optB88-vdW//r2SCAN+rVV10 predicts that the reaction Ru(tmm)(CO)3 → Ru(tmm)(CO)2* + CO* (Ru(tmm)(CO)3 = tricarbonyl(trimethylenemethane)ruthenium) at a full inhibitor layer of trimethylamine (bound by NMe3 → C3H8N* + ½ H2; 3.2 per nm²), less one molecule per cell, on bare (0001) face of ruthenium (1.57 nm² cell) (remark: not checked against measurements; the inhibitors move aside, over an unknown barrier) has an adsorbed-product state energy with respect to the isolated reactants of -2.44 eV.